Computed values

Nb10Ga7 [P-31m]
functional: PET-MAD-S 1.6 (machine-learned potential)
stiffness matrix element C44: 64.42 GPa
polycrystalline Poisson's ratio ν (Hill average): 0.274
longitudinal sound velocity vl (polycrystalline): 5.534 km s⁻¹
vt (polycrystal): 3.088 km s⁻¹
Debye temperature from elastic wave velocities: 398.9 K

SrLiSn [P-6m2]
functional: MACE-MPA-0 (machine-learned potential)
stiffness matrix element C44: 16.75 GPa
polycrystalline Poisson's ratio ν (Hill average): 0.190
longitudinal sound velocity vl (polycrystalline): 3.655 km s⁻¹
vt (polycrystal): 2.260 km s⁻¹
Debye temperature from elastic wave velocities: 242.6 K

intermetallic IrRhZnGa [F-43m, No. 216]
functional: r²SCAN
stiffness matrix element C44: 108.7 GPa
polycrystalline Poisson's ratio ν (Hill average): 0.309
longitudinal sound velocity vl (polycrystalline): 5.190 km s⁻¹
vt (polycrystal): 2.727 km s⁻¹
Debye temperature from elastic wave velocities: 380.7 K

SrPdS [I41md]
functional: PET-OMat-S (machine-learned potential)
stiffness matrix element C44: 19.91 GPa
polycrystalline Poisson's ratio ν (Hill average): 0.339
longitudinal sound velocity vl (polycrystalline): 4.240 km s⁻¹
vt (polycrystal): 2.091 km s⁻¹
Debye temperature from elastic wave velocities: 249.4 K

CuP₂Si [I-42d, No. 122]
functional: PET-MAD-S 1.6 (machine-learned potential)
stiffness matrix element C44: 32.05 GPa
polycrystalline Poisson's ratio ν (Hill average): 0.372
longitudinal sound velocity vl (polycrystalline): 5.951 km s⁻¹
vt (polycrystal): 2.690 km s⁻¹
Debye temperature from elastic wave velocities: 346.7 K

CNVZr [R3m, No. 160]
functional: PET-OMAD-S (machine-learned potential)
stiffness matrix element C44: 178.3 GPa
polycrystalline Poisson's ratio ν (Hill average): 0.245
longitudinal sound velocity vl (polycrystalline): 8.261 km s⁻¹
vt (polycrystal): 4.803 km s⁻¹
Debye temperature from elastic wave velocities: 727.9 K

Ti3Mn5Co3Zn [P3m1]
functional: SevenNet-l3i5 (machine-learned potential)
stiffness matrix element C44: 43.90 GPa
polycrystalline Poisson's ratio ν (Hill average): 0.349
longitudinal sound velocity vl (polycrystalline): 5.920 km s⁻¹
vt (polycrystal): 2.848 km s⁻¹
Debye temperature from elastic wave velocities: 411.9 K

ordered Ba₀.₅Sr₀.₅O [P4/mmm, No. 123]
functional: MACE-MPA-0 (machine-learned potential)
stiffness matrix element C44: 41.65 GPa
polycrystalline Poisson's ratio ν (Hill average): 0.254
longitudinal sound velocity vl (polycrystalline): 4.929 km s⁻¹
vt (polycrystal): 2.832 km s⁻¹
Debye temperature from elastic wave velocities: 346.0 K

magnesium iridium oxide Mg₃IrO₆ [R-3, No. 148]
functional: MACE-MPA-0 (machine-learned potential)
stiffness matrix element C44: 48.69 GPa
polycrystalline Poisson's ratio ν (Hill average): 0.316
longitudinal sound velocity vl (polycrystalline): 5.780 km s⁻¹
vt (polycrystal): 2.999 km s⁻¹
Debye temperature from elastic wave velocities: 446.2 K

intermetallic Ti₂CrPt₉ [P4/mmm, No. 123]
functional: MACE-MPA-0 (machine-learned potential)
stiffness matrix element C44: 122.9 GPa
polycrystalline Poisson's ratio ν (Hill average): 0.309
longitudinal sound velocity vl (polycrystalline): 4.738 km s⁻¹
vt (polycrystal): 2.493 km s⁻¹
Debye temperature from elastic wave velocities: 334.2 K

intermetallic MgSc₂Rh [P4/mmm, No. 123]
functional: MACE-MPA-0 (machine-learned potential)
stiffness matrix element C44: 37.12 GPa
polycrystalline Poisson's ratio ν (Hill average): 0.334
longitudinal sound velocity vl (polycrystalline): 4.647 km s⁻¹
vt (polycrystal): 2.323 km s⁻¹
Debye temperature from elastic wave velocities: 285.7 K

ruthenium cobalt silicide Ru₂Co₃Si₁₀ [R-3m, No. 166]
functional: PET-OMat-S (machine-learned potential)
stiffness matrix element C44: 66.99 GPa
polycrystalline Poisson's ratio ν (Hill average): 0.355
longitudinal sound velocity vl (polycrystalline): 6.472 km s⁻¹
vt (polycrystal): 3.066 km s⁻¹
Debye temperature from elastic wave velocities: 428.1 K

strontium calcium copper fluoride SrCaCu₂F₈ [I422, No. 97]
functional: SevenNet-0 (machine-learned potential)
stiffness matrix element C44: 25.92 GPa
polycrystalline Poisson's ratio ν (Hill average): 0.324
longitudinal sound velocity vl (polycrystalline): 5.103 km s⁻¹
vt (polycrystal): 2.605 km s⁻¹
Debye temperature from elastic wave velocities: 361.7 K

ordered In₀.₇₅Al₀.₂₅B₂ [P6/mmm, No. 191]
functional: PET-MAD-S 1.6 (machine-learned potential)
stiffness matrix element C44: 42.31 GPa
polycrystalline Poisson's ratio ν (Hill average): 0.247
longitudinal sound velocity vl (polycrystalline): 6.900 km s⁻¹
vt (polycrystal): 3.998 km s⁻¹
Debye temperature from elastic wave velocities: 594.8 K

ZrTi2W [P4/mmm]
functional: EAM (force field)
stiffness matrix element C44: 97.03 GPa
polycrystalline Poisson's ratio ν (Hill average): 0.335
longitudinal sound velocity vl (polycrystalline): 5.210 km s⁻¹
vt (polycrystal): 2.593 km s⁻¹
Debye temperature from elastic wave velocities: 330.8 K

niobium cobalt nickel silicide Nb₂Co₃NiSi₆ [R3m, No. 160]
functional: MACE-MPA-0 (machine-learned potential)
stiffness matrix element C44: 57.49 GPa
polycrystalline Poisson's ratio ν (Hill average): 0.343
longitudinal sound velocity vl (polycrystalline): 6.713 km s⁻¹
vt (polycrystal): 3.283 km s⁻¹
Debye temperature from elastic wave velocities: 453.1 K

intermetallic VCu [P4/mmm, No. 123], same cell size and shape as VRh
functional: PET-OMat-S (machine-learned potential)
stiffness matrix element C44: 90.08 GPa
polycrystalline Poisson's ratio ν (Hill average): 0.353

intermetallic Zr₃Ga [Pm-3m, No. 221]
functional: GGA-PBEsol
stiffness matrix element C44: 76.60 GPa
polycrystalline Poisson's ratio ν (Hill average): 0.279
longitudinal sound velocity vl (polycrystalline): 5.066 km s⁻¹
vt (polycrystal): 2.805 km s⁻¹
Debye temperature from elastic wave velocities: 343.8 K

intermetallic Pd₅Co₂Sn [I4/mmm, No. 139]
functional: MACE-MPA-0 (machine-learned potential)
stiffness matrix element C44: 69.91 GPa
polycrystalline Poisson's ratio ν (Hill average): 0.338
longitudinal sound velocity vl (polycrystalline): 4.644 km s⁻¹
vt (polycrystal): 2.297 km s⁻¹
Debye temperature from elastic wave velocities: 311.0 K

MgPtSn [F-43m]
functional: GGA-PBEsol
stiffness matrix element C44: 35.40 GPa
polycrystalline Poisson's ratio ν (Hill average): 0.347
longitudinal sound velocity vl (polycrystalline): 4.021 km s⁻¹
vt (polycrystal): 1.946 km s⁻¹
Debye temperature from elastic wave velocities: 237.3 K

zirconium nickel silicide Zr₂NiSi₃ [P6₃/mmc, No. 194]
functional: SevenNet-0 (machine-learned potential)
stiffness matrix element C44: 61.93 GPa
polycrystalline Poisson's ratio ν (Hill average): 0.324
longitudinal sound velocity vl (polycrystalline): 6.540 km s⁻¹
vt (polycrystal): 3.338 km s⁻¹
Debye temperature from elastic wave velocities: 454.6 K

Ca2Cu3AlGa4 [P-4m2]
functional: PET-OMat-S (machine-learned potential)
stiffness matrix element C44: 32.43 GPa
polycrystalline Poisson's ratio ν (Hill average): 0.330
longitudinal sound velocity vl (polycrystalline): 4.388 km s⁻¹
vt (polycrystal): 2.212 km s⁻¹
Debye temperature from elastic wave velocities: 280.0 K

intermetallic Sc₃Ga [Pm-3m, No. 221]
functional: vdW-DF-cx
stiffness matrix element C44: 47.65 GPa
polycrystalline Poisson's ratio ν (Hill average): 0.252
longitudinal sound velocity vl (polycrystalline): 5.372 km s⁻¹
vt (polycrystal): 3.092 km s⁻¹
Debye temperature from elastic wave velocities: 374.0 K

As₄BiIn₈P₂Sb [I-42m, No. 121]
functional: PET-OMat-S (machine-learned potential)
stiffness matrix element C44: 29.49 GPa
polycrystalline Poisson's ratio ν (Hill average): 0.288
longitudinal sound velocity vl (polycrystalline): 3.706 km s⁻¹
vt (polycrystal): 2.021 km s⁻¹
Debye temperature from elastic wave velocities: 214.0 K